When Ag on Zn's site next to F on O's site in wurtzite ZnO in P63mc (charge +1, spin 1/2, about Cs symmetry, nucleus: Zn with 4 O at 1.96 to 1.99 Å, 3.25 Å from the atom with the most spin, mean of 2 alike) is calculated with r2SCAN on HSE06 geometries, the ⁶⁷Zn quadrupolar coupling constant C_Q is 4.68 MHz and the site spin magnetisation (Voronoi-cell integration) is 0.003 electrons.
When the Zr(Al)–Zn(Al) center in α-alumina in R-3c (charge -1, spin 1/2, about C1 symmetry, nucleus: Zn with 6 O at 1.91 to 2.24 Å, part of the defect, 2.82 Å from the atom with the most spin) is calculated with DD-PBE0 on HSE06 geometries, the ⁶⁷Zn quadrupolar coupling constant C_Q is 18.0 MHz and the site spin magnetisation (Voronoi-cell integration) is 0.006 electrons.